Formula, Space group, Case, Functional, Remark, Result
cobalt silicide (Co3Si), P63/mmc, "(0001) slab, 5.9 Å film", optB88-vdW, doubtful: it includes the strain energy of another functional's geometry, surface energy γ 2.3 J m⁻²
hafnium zirconium nitride (HfZrN2), P4/mmm, "(110) slab, 4.6 Å film", GGA-PBEsol, -, density of states within about 0.2 eV of the Fermi energy 0.503 states/eV per atom